DFT results

HSE06 predicts that Fr4K2I3Cl3 [P-3m1] has a mixing energy relative to Fr2KI3 and Fr2KCl3 in the P-3m1 structure of 13.66 meV per atom.